First-principles data

| compound | case | method | remark | segregation energy from a substitutional site in bulk WSi2 (negative if bound) [eV] |
|---|---|---|---|---|
| S on W sites at the (211) twin boundary in C11b WSi2 | most compressed W substitutional site, solute coverage 1/0.85 nm⁻² | r2SCAN | not checked against measurements | -0.78 |
| S substituting for Si at the coincidence interface of tetragonal WSi2(110) with Ti-terminated TiN(111) | substituting on the most open Si site, one solute atom per 0.71 nm², matched at 4:9 surface cells, rotated by 0.2°, TiN strained by 1.2% and 0.4% | r2SCAN | not checked against measurements; an idealized interface, with no sites tried inside the TiN | -1.02 |